MACE-MPA-0+D3(BJ) (machine-learned potential) predicts that a sheet of CdBr2 (-1% uniaxial strain in its plane, at right angles to a shortest lattice vector) (remark: without LO-TO splitting) has a top zone-centre optical mode of 177 cm⁻¹. GGA-PBEsol gives tetragonal W$_{5}$Ge$_{3}$ (I4/mcm) (-3% biaxial strain in the (001) plane, other dimensions held) a density of states within about 0.4 eV of the Fermi energy of 0.598 states/eV per atom, an E$_{strained}$ − E$_{unstrained}$ of 59.29 meV per atom and a direction-averaged in-plane stress σ$_{ip}$ (positive for tension) of -22.48 GPa. GGA-PBEsol predicts that trigonal Pb$_{2}$Mg$_{3}$SnS$_{6}$ (P3m1) has an incompressibility of 68 GPa. r²SCAN gives orthorhombic MgGa$_{2}$SiAs$_{4}$ (Ama2) a volume of 23 A^3/atom. GGA-PBEsol gives tetragonal Li$_{2}$TlNbO$_{4}$ (I-42m) (remark: without LO-TO splitting) a top zone-centre optical mode of 791 cm⁻¹. HSE gives HfSiGe2O8 (C2/m) a calculated minimum direct energy gap of 4.368 eV. mTASK gives TaMo2O8 (P-3m1) a density of states within about 0.4 eV of the Fermi energy of 0.281 states/eV per atom. LDA gives MnFe (P6mm) a density of states within about 0.2 eV of the Fermi energy of 1.294 states/eV per atom, a DOS spin polarization near E$_{F}$ of -32.29 % and a maximum spin magnetic moment on a single atom of 3.620 μ_B. r²SCAN+rVV10 predicts that cubic Sc$_{2}$RuIr (Fm-3m) has a volume of 16 A^3/atom. PET-OMat-S (machine-learned potential) gives hexagonal ZrW$_{2}$AlC$_{2}$ (P6$_{3}$/mmc) a lowest ω$_{opt}$(Γ) (< 0 if imaginary) of 49.20 cm⁻¹. r²SCAN+rVV10 predicts that Ti3IrPdIn3 (P-6) has a density of states within about 0.2 eV of the Fermi energy of 0.681 states/eV per atom. HSE predicts that rhombohedral In$_{4}$SeS (R-3m) (remark: doubtful: it includes the strain energy of another functional's geometry) has a formation energy per atom of -0.3 eV atom⁻¹. WC+SOC gives hexagonal AlAuB$_{4}$ (P6/mmm) (at 3 GPa) a density of states within about 0.2 eV of the Fermi energy of 0.143 states/eV per atom. r²SCAN predicts that tetragonal Zr$_{5}$GaCd$_{2}$ (I4/mcm) has a volume of 21 A^3/atom. PET-MAD-S 1.6 (machine-learned potential) predicts that tetragonal Cs$_{2}$CAs$_{2}$ (I4/mmm) (remark: without LO-TO splitting) has a top zone-centre optical mode of 1088 cm⁻¹. GGA-PBEsol gives YCdAl4 (F-43m) a volume of 20 A^3/atom. BEEF-vdW predicts that tetragonal Ag$_{8}$Pb (I4/mmm) has a calculated energy gap of 0.0 eV. r²SCAN predicts that tetragonal Cs$_{2}$MoCl$_{4}$IBr (I4mm) has a formation energy per atom of -1.6 eV atom⁻¹. SevenNet-l3i5 (machine-learned potential) gives L11 PtCu (R-3m) an incompressibility of 183 GPa. MS1 predicts that tetragonal Ti$_{2}$InGe (P4/mmm) has a formation energy per atom of -0.4 eV atom⁻¹. HSE gives monoclinic Al$_{2}$B$_{4}$As$_{3}$PSb$_{2}$ (Cm) (-3% uniaxial strain along [010]) a volume of 17 A^3/atom. SG4 predicts that tetragonal Ba$_{4}$Bi$_{2}$S (I4/mmm) (at 3 GPa) has an orientationally averaged effective hole mass (harmonic average) of 0.402 m0. PBEsol+DMFT gives rhombohedral Pb$_{2}$TiBiSe$_{6}$ (R-3) a maximum long-time d-shell magnetic moment in the paramagnetic phase of 0.060 μ_B, a largest instantaneous d-electron local moment of 1.472 μ_B and a quasiparticle mass renormalisation of 1.006. r²SCAN predicts that ScTiMn4 (P4/mmm) (remark: doubtful) has a magnetization M of 1.7 Bohr magnetons per atom.